Computed values

With DD-PBE0 on HSE06 geometries, we obtain for a palladium substitutional on magnesium (Pd_Mg) in rock-salt MgO (charge 0, spin 1, about Oh symmetry, nucleus: Pd with 6 O at 2.20 Å, part of the defect and with the most spin) (remark: transition-metal guests' couplings missed their lab check; the orbital term is left out, and may be large) an anisotropic hyperfine parameter b for ¹⁰⁵Pd (A∥ = a + 2b) of 0.00 MHz.